Simulation summary

1. amorphous InGaZnO4 with an amorphous Al2O3 overlayer, Al atom (bonded to 1 F at 1.76 Å and 4 O at 1.78 to 2.03 Å; bonded to the added F; 0.7 Å into the amorphous Al2O3 from the interface) at an O vacancy with added H and F (charge +2; 0.6 Å into the amorphous InGaZnO4 from the interface) in a stack: HSE06 ΔSCF (remark: atoms' shifts narrowly missed their lab check; one small model of the interface; includes a wider rearrangement of the stack; an unsure alignment; the frozen core made Al's shifts 12% off in test molecules) ΔBE(Al 2p) vs. the interior mean of defect-free amorphous Al2O3 0.94 eV
2. Ti3AlC(001)/a-HfO2/Ti3AlC(001) MIM structure, Al atom (bonded to 1 O at 1.93 Å and 7 Ti at 2.74 to 3.10 Å; 3.1 Å from the defect's centre; in the electrode's outer plane) at a Ti vacancy (in the electrode's outer plane) in a stack: PBEsol ΔSCF on r²SCAN geometries (remark: atoms' shifts narrowly missed their lab check; one small model of the interface; the stack's own moments are left out; the frozen core made Al's shifts 12% off in test molecules) defect-induced shift in the Al 2p binding energy of the same atom -0.16 eV, Al 2p chemical shift due to initial-state effects, relative to the same atom in the defect-free system -0.10 eV, final-state relaxation contribution to the Al 2p BE shift vs. the same atom with no defect -0.06 eV
3. α-alumina, Ca substituting for Al paired with a vacant O site (Ca_Al–Va_O), charge +1, atom: Al with 5 O at 1.74 to 1.96 Å, 2.1 Å from the defect: HSE06 ΔSCF on r²SCAN geometries (remark: such values missed their lab check, which had only other elements) ΔBE(Al 2p) vs. defect-free bulk 0.80 eV
4. Al2O3 on (001)-oriented Si, Al atom (bonded to 5 O at 1.86 to 1.98 Å; 1.8 Å from the defect's centre; 4.8 Å into the amorphous Al2O3 from the interface) at an O vacancy (charge 0; 4.3 Å into the amorphous Al2O3 from the interface) in a stack: PBEsol ΔSCF on HSE06 geometries (remark: atoms' shifts narrowly missed their lab check; one small model of the interface; the frozen core made Al's shifts 12% off in test molecules) defect-induced shift in the Al 2p binding energy of the same atom -0.13 eV, Al 2p chemical shift due to initial-state effects, relative to the same atom in the defect-free system 0.27 eV, final-state relaxation contribution to the Al 2p BE shift vs. the same atom with no defect -0.40 eV
5. amorphous In3GaZn2O8 with an amorphous Al2O3 overlayer, Al atom (bonded to 5 O at 1.73 to 2.01 Å; 3.6 Å from the defect's centre; 2.1 Å into the amorphous Al2O3 from the interface) at an O vacancy with added S (charge +6; 1.1 Å into the amorphous In3GaZn2O8 from the interface) in a stack: HSE06 ΔSCF (remark: atoms' shifts narrowly missed their lab check; one small model of the interface; includes a wider rearrangement of the stack; an unsure alignment; atoms move off their sites; the passivant doesn't stay bonded at the defect; the frozen core made Al's shifts 12% off in test molecules) defect-induced shift in the Al 2p binding energy of the same atom 1.85 eV
6. Al0.25Ga0.75N with Si3N4 films on its polar faces, Al atom (bonded to 3 N at 1.87 to 1.88 Å and 1 Se at 2.38 Å; bonded to the added Se; 1.0 Å into the Al0.25Ga0.75N from the interface at the metal face (0001) of Al0.25Ga0.75N) at an N dangling bond (backed by two Si and one Al) with Se in place of the N (charge +1; spin moment 1 μB; 1.4 Å into the amorphous Si3N4 from the interface at the metal face (0001) of Al0.25Ga0.75N) in a stack: HSE06 ΔSCF (remark: atoms' shifts narrowly missed their lab check; one small model of the interface; the mean of any spin-split line; its carriers may lie in a trap of the stack's own; the frozen core made Al's shifts 12% off in test molecules) defect-induced shift in the Al 2p binding energy of the same atom -0.01 eV
7. amorphous SiO2 with an amorphous Al2O3 overlayer, Al atom (bonded to 5 O at 1.74 to 1.90 Å; 2.5 Å from the defect's centre; 4.8 Å into the amorphous Al2O3 from the interface) at an O vacancy (charge +2; 3.7 Å into the amorphous Al2O3 from the interface) in a stack: PBEsol ΔSCF on HSE06 geometries (remark: atoms' shifts narrowly missed their lab check; one small model of the interface; includes a wider rearrangement of the stack; the frozen core made Al's shifts 12% off in test molecules) ΔBE(Al 2p) vs. the interior mean of defect-free amorphous Al2O3 0.87 eV, initial-state contribution to the Al 2p core-level shift relative to the mean line position inside defect-free amorphous Al2O3 0.95 eV, ΔBE(Al 2p), final-state component, w.r.t. avg. BE inside defect-free a-Al2O3 -0.08 eV
8. Al2O3 on GaN(0001), Al atom (bonded to 4 O at 1.76 to 1.84 Å; 3.2 Å from the defect's centre; 4.8 Å into the amorphous Al2O3 from the interface at the Ga face (0001) of GaN) at interstitial H (charge +1; 2.6 Å into the amorphous Al2O3 from the interface at the Ga face (0001) of GaN) in a stack: r²SCAN ΔSCF on HSE06 geometries (remark: atoms' shifts narrowly missed their lab check; one small model of the interface; the glass has partly ordered; the frozen core made Al's shifts 12% off in test molecules) ΔBE(Al 2p) vs. the interior mean of defect-free amorphous Al2O3 0.68 eV
9. amorphous InGa3Zn2O8 with an amorphous Al2O3 overlayer, Al atom (bonded to 4 O at 1.73 to 1.80 Å; 3.4 Å from the defect's centre; 2.3 Å into the amorphous Al2O3 from the interface) at an O vacancy (charge +2; 1.2 Å into the amorphous Al2O3 from the interface) in a stack: HSE06 ΔSCF (remark: atoms' shifts narrowly missed their lab check; one small model of the interface; includes a wider rearrangement of the stack; atoms move off their sites; the frozen core made Al's shifts 12% off in test molecules) ΔBE(Al 2p) vs. the interior mean of defect-free amorphous Al2O3 0.19 eV
10. wurtzite gallium nitride, Al substituting for Ga paired with Sc substituting for Ga (Al_Ga–Sc_Ga), charge 0, atom: Al with 4 N at 1.88 to 1.91 Å, part of the defect: PBEsol ΔSCF on r²SCAN geometries (remark: such values missed their lab check, which had only other elements) Al 2p binding energy minus that of aluminum substituting for gallium in charge state 0 -0.06 eV
11. Al2O3 on In0.5Ga0.5As(001) (As-term.), Al atom (bonded to 5 O at 1.84 to 2.21 Å and 1 As at 2.59 Å; bonded to the added O; 1.3 Å into the amorphous Al2O3 from the interface) at an As dangling bond (backed by one Al, one Ga and one In) with added OH (charge -2; 0.1 Å into the In0.5Ga0.5As from the interface) in a stack: HSE06 ΔSCF (remark: atoms' shifts narrowly missed their lab check; one small model of the interface; the alloy is an ordered stand-in; the passivant doesn't stay bonded at the defect; the defect has rebonded away from its first site; the frozen core made Al's shifts 12% off in test molecules) ΔBE(Al 2p) vs. the interior mean of defect-free amorphous Al2O3 -1.07 eV